Computed values

crystal, symmetry, system, functional, result
4H-SiC, "P6₃mc, #186", "Bi dopant on a C site, 2b site, CN = 4 (Si), d_avg = 1.88 Å", DFT-HSE06, Bi–Si nearest-neighbour bond length for charge +2 2.36 Å; off-center displacement of Bi (charge state +2) 0.04 Å; Bi–Si nearest-neighbour bond length for charge +1 2.34 Å; off-center displacement of Bi (charge state +1) 0.02 Å; Bi–Si nearest-neighbour bond length for charge 0 2.35 Å; off-center displacement of Bi (charge state 0) 0.03 Å
GeSi3, P-4m2, "Bi on Ge's site, an ordered alloy", DFT-HSE06, Bi–Si nearest-neighbour bond length for charge +1 2.60 Å; off-center displacement of Bi (charge state +1) 0.01 Å; Bi–Si nearest-neighbour bond length for charge 0 2.63 Å; off-center displacement of Bi (charge state 0) 0.05 Å